Simulation summary

Within DFT-LDA, Ba4Ta2O9 (P63/m) (at 8 GPa) is found to have a calculated direct band gap of 4.035 eV.

Within DFT (r2SCAN), TiAl3-type VPt3 (+2.4% (001) biaxial strain) (remark: doubtful) is found to have an E(ε) − E(0) of 18.19 meV/atom and an average in-plane stress (tensile positive) of 7.615 GPa.